Calculated properties

1. Li7Lu3Cu2As6 in P31m, No. 157, gap: HSE06, wavelength: 1064, thickness: 500: r²SCAN with independent particles and HSE06's gap, at 1064 nm optical constant n at 1064 nm 3.76, birefringence value (Δn) at λ = 1064 nm 0.108